Calculated properties

Task: estimate the r2SCAN+rVV10 and r2SCAN result for ZnInGaTe2Se2 (C2) (remark: signs depend on the cell's orientation).
Answer: piezoelectric matrix element e14 (stress-charge form) -0.04 C m⁻², piezoelectric matrix element e16 (stress-charge form) -0.16 C m⁻², piezoelectric matrix element e21 (stress-charge form) -0.16 C m⁻², piezoelectric matrix element e22 (stress-charge form) -0.02 C m⁻², piezoelectric matrix element e23 (stress-charge form) 0.15 C m⁻² and piezoelectric matrix element e25 (stress-charge form) -0.04 C m⁻²

Q: What does r2SCAN+rVV10 give for InGeS₃ (P3̄1m) (at 600 kelvin)?
A: The frequency at 50% cumulative lattice thermal conductivity is 39 cm⁻¹ and the frequency at 90% cumulative lattice thermal conductivity is 102 cm⁻¹.

Q: What does HSE06 + spin-orbit coupling give for electrons as charge carriers in ZnBa₂F₆ (I4/mmm)?
A: The 900 K Seebeck coefficient when doped to 1e+18 carriers per cubic centimeter is -565 μV K⁻¹, the 900 K Seebeck coefficient when doped to 1e+19 carriers per cubic centimeter is -368 μV K⁻¹ and the 900 K Seebeck coefficient when doped to 1e+20 carriers per cubic centimeter is -181 μV K⁻¹.

Task: estimate the HSE06 + spin-orbit coupling result for electrons as charge carriers in C₁₀H₁₄B₂CdCl₄N₂O₄ (P1̄).
Answer: 600 K Seebeck coefficient when doped to 1e+18 carriers per cubic centimeter -703 μV K⁻¹, 600 K Seebeck coefficient when doped to 1e+19 carriers per cubic centimeter -504 μV K⁻¹, 600 K Seebeck coefficient when doped to 1e+20 carriers per cubic centimeter -307 μV K⁻¹ and 600 K Seebeck coefficient when doped to 1e+21 carriers per cubic centimeter -115 μV K⁻¹

Task: estimate the HSE06 + spin-orbit coupling result for electrons as charge carriers in ZrZnBa₂S₅ (Cmc2₁).
Answer: 300 K Seebeck coefficient when doped to 1e+18 carriers per cubic centimeter -488 μV K⁻¹, 300 K Seebeck coefficient when doped to 1e+19 carriers per cubic centimeter -293 μV K⁻¹, 300 K Seebeck coefficient when doped to 1e+20 carriers per cubic centimeter -121 μV K⁻¹ and 300 K Seebeck coefficient when doped to 1e+21 carriers per cubic centimeter -18 μV K⁻¹

Q: What does HSE06 + spin-orbit coupling give for electrons as charge carriers in W₂Ba₃O₉ (R3̄c)?
A: The 600 K Seebeck coefficient when doped to 1e+18 carriers per cubic centimeter is -769 μV K⁻¹, the 600 K Seebeck coefficient when doped to 1e+19 carriers per cubic centimeter is -571 μV K⁻¹, the 600 K Seebeck coefficient when doped to 1e+20 carriers per cubic centimeter is -372 μV K⁻¹ and the 600 K Seebeck coefficient when doped to 1e+21 carriers per cubic centimeter is -171 μV K⁻¹.

Q: What does r2SCAN give for Lu (P63/mmc)?
A: The one-dimensional r.m.s. amplitude of vibration of lutetium atoms at 298 K is 0.089 Å.

Q: What does HSE06 + spin-orbit coupling give for holes in Bi2Ge2S5 (P-3m1)?
A: The 600 K Seebeck coefficient when doped to 1e+18 carriers per cubic centimeter is 615 μV K⁻¹, the 600 K Seebeck coefficient when doped to 1e+19 carriers per cubic centimeter is 462 μV K⁻¹, the 600 K Seebeck coefficient when doped to 1e+20 carriers per cubic centimeter is 270 μV K⁻¹ and the 600 K Seebeck coefficient when doped to 1e+21 carriers per cubic centimeter is 102 μV K⁻¹.

Q: What does r2SCAN+U give for Sr4CoTaO8 (Cmmm)?
A: The electron Fröhlich parameter α_e is 2.38, the polaron binding energy for electrons is 158 meV, the valence-band Fröhlich constant is 3.68, the hole polaron binding energy is 246 meV, the m_pol (holes) is 5.8 m₀ and the average longitudinal optical (LO) phonon energy is 63 meV.

Task: estimate the r2SCAN+U result for RuCoSr₃O₆ (C2/c) (at 300 kelvin).
Answer: single-grain lattice thermal conductivity κ_l (a axis, 100 nm grain) 2.7 W/mK, κ_L along b in a single 100 nm grain 2.2 W/mK and κ_L ∥ c (within one 100 nm grain) 2.4 W/mK

Q: What does r2SCAN give for Cu3ScO6 (Cmmm)?
A: The total magnetic moment per atom is 0.0 μB per atom.

Task: estimate the r2SCAN+rVV10 result for Cu₂CsICl₂ (P2₁/m).
Answer: first-neighbor distance r(Cu–Cl) 2.34 Å, first-neighbor distance r(Cu–I) 2.64 Å and first-neighbor distance r(Cs–Cl) 3.43 Å

Q: What does HSE06 + spin-orbit coupling give for electrons as charge carriers in Zn₂BaO₃ (Immm)?
A: The maximum S²σ/τ at 300 K is 2.3 ×10¹⁰ W/(m K² s), the maximum S²σ/τ at 600 K is 6.4 ×10¹⁰ W/(m K² s) and the maximum S²σ/τ at 900 K is 12 ×10¹⁰ W/(m K² s).

Task: estimate the r2SCAN + spin-orbit coupling result for electrons as charge carriers in anticotunnite cesium sulfide.
Answer: maximum S²σ/τ at 300 K 4.3 ×10¹⁰ W/(m K² s), maximum S²σ/τ at 600 K 13 ×10¹⁰ W/(m K² s) and maximum S²σ/τ at 900 K 22 ×10¹⁰ W/(m K² s)

Q: What does r2SCAN give for LiSr2Be(B2O5)(BO3) (P21/c)?
A: The root-mean-square displacement of oxygen atoms along a at 298 K is 0.102 Å, the u_rms(O) along b at 298 K is 0.100 Å and the u_rms,∥c(O, 298 K) is 0.101 Å.

Q: What does HSE06 + spin-orbit coupling give for holes in the valence band of BN (boron nitride) (P6̄m2)?
A: The 900 K Seebeck coefficient when doped to 1e+18 carriers per cubic centimeter is 812 μV K⁻¹, the 900 K Seebeck coefficient when doped to 1e+19 carriers per cubic centimeter is 614 μV K⁻¹, the 900 K Seebeck coefficient when doped to 1e+20 carriers per cubic centimeter is 415 μV K⁻¹ and the 900 K Seebeck coefficient when doped to 1e+21 carriers per cubic centimeter is 217 μV K⁻¹.

Q: What does r2SCAN give for GaSrAsO (P6₃mc)?
A: The distance to the convex hull is 0.0 meV/atom, the E_coh is 4.39 eV/atom and the ρ is 4.97 g/cm3.

Q: What does HSE06 + spin-orbit coupling give for Ge4Se3S (Pmn21)?
A: The thermopower S (undoped, a direction, 600 K) is 374 μV K⁻¹, the thermopower S (undoped, a direction, 900 K) is 255 μV K⁻¹, the thermopower S (undoped, b direction, 600 K) is 224 μV K⁻¹, the thermopower S (undoped, b direction, 900 K) is 40 μV K⁻¹, the undoped thermopower at 600 K with ∇T along c is -770 μV K⁻¹ and the undoped thermopower at 900 K with ∇T along c is -473 μV K⁻¹.

Q: What does r2SCAN + spin-orbit coupling give for holes in DySBr (Pmmn)?
A: The 600 K Seebeck coefficient when doped to 1e+18 carriers per cubic centimeter is 595 μV K⁻¹, the 600 K Seebeck coefficient when doped to 1e+19 carriers per cubic centimeter is 398 μV K⁻¹, the 600 K Seebeck coefficient when doped to 1e+20 carriers per cubic centimeter is 210 μV K⁻¹ and the 600 K Seebeck coefficient when doped to 1e+21 carriers per cubic centimeter is 94 μV K⁻¹.

Q: What does r2SCAN give for GePN₃ (P2₁) (remark: signs depend on the cell's orientation)?
A: The piezoelectric matrix element e34 (stress-charge form) is 0.43 C m⁻² and the piezoelectric matrix element e36 (stress-charge form) is 0.13 C m⁻².

Q: What does HSE06 + spin-orbit coupling give for AgThPO (P4/nmm)?
A: The n_i(300 K) is 9.5e+15 cm⁻³, the n_i(600 K) is 5.3e+17 cm⁻³ and the n_i(900 K) is 2.8e+18 cm⁻³.

Task: estimate the r2SCAN result for Al₁₀Ba₃GeO₂₀ (C2/m).
Answer: calculated E_g 5.2 eV

Task: estimate the r2SCAN result for LiTl3Mo2O8 (P63mc).
Answer: phonon free energy F_ph(50 K) 55 meV/atom, phonon free energy F_ph(100 K) 49 meV/atom, phonon free energy F_ph(200 K) 27 meV/atom, phonon free energy F_ph(298 K) -3 meV/atom, phonon free energy F_ph(600 K) -132 meV/atom and phonon free energy F_ph(1000 K) -359 meV/atom

Task: estimate the r2SCAN result for Hg₃OCl₄ (P2₁3) (at 300 kelvin).
Answer: cubic force at classical thermal amplitudes (% of harmonic) 22, percentage contribution of four-phonon processes to the scattering of heat-carrying phonons 20 and coherence contribution to lattice thermal conductivity in percent 44

Q: What does r2SCAN+rVV10 give for Cs2BaThS4 (P2/m)?
A: The root-mean-square displacement of thorium atoms along a at 298 K is 0.085 Å, the u_rms(Th) along b at 298 K is 0.079 Å, the u_rms,∥c(Th, 298 K) is 0.094 Å, the root-mean-square displacement of sulfur atoms along a at 298 K is 0.105 Å, the u_rms(S) along b at 298 K is 0.104 Å and the u_rms,∥c(S, 298 K) is 0.108 Å.

Task: estimate the r2SCAN + spin-orbit coupling result for holes in the valence band of VZn₂N₃ (Cmc2₁).
Answer: maximum S²σ/τ at 300 K 10 ×10¹⁰ W/(m K² s), maximum S²σ/τ at 600 K 26 ×10¹⁰ W/(m K² s) and maximum S²σ/τ at 900 K 38 ×10¹⁰ W/(m K² s)

Q: What does r2SCAN+U and HSE06 give for Mn(BF₄)₂ (manganese(II) tetrafluoroborate) (Pnma) (remark: has imaginary modes)?
A: The static relative permittivity is 5.

Q: What does r2SCAN+rVV10 and r2SCAN give for Ba₂GeTe₂S₂ (P2₁/m)?
A: The electron Fröhlich parameter α_e is 1.77, the polaron binding energy for electrons is 34 meV, the electron effective mass including polaronic renormalisation is 0.73 m₀, the valence-band Fröhlich constant is 1.72, the hole polaron binding energy is 34 meV and the m_pol (holes) is 0.81 m₀.

Task: estimate the r2SCAN result for NaLiSi₂O₅·2H₂O (C2/c).
Answer: root-mean-square displacement of oxygen atoms along a at 298 K 0.105 Å, u_rms(O) along b at 298 K 0.117 Å and u_rms,∥c(O, 298 K) 0.109 Å

Task: estimate the HSE06 + spin-orbit coupling result for electrons as charge carriers in Te₂Se (R3m).
Answer: 900 K Seebeck coefficient when doped to 1e+18 carriers per cubic centimeter -61 μV K⁻¹, 900 K Seebeck coefficient when doped to 1e+19 carriers per cubic centimeter -212 μV K⁻¹, 900 K Seebeck coefficient when doped to 1e+20 carriers per cubic centimeter -200 μV K⁻¹ and 900 K Seebeck coefficient when doped to 1e+21 carriers per cubic centimeter -75 μV K⁻¹

Q: What does r2SCAN + spin-orbit coupling give for Bi₂ErO₄Br (P4/mmm)?
A: The n_i(900 K) is 2.4e+15 cm⁻³.

Q: What does PBEsol + spin-orbit coupling give for SnV₆Sb (Pm3̄)?
A: The plasma frequency ω_p is 2.8 eV, the RMS Fermi speed is 0.23 ×10⁶ m/s, the total DOS at the Fermi level (both spins) is 0.82 per eV per atom, the EPC constant λ is 0.62, the transport EPC parameter is 0.60 and the phonon energy ħω where cumulative λ_tr(ω) reaches λ_tr/2 is 26 meV.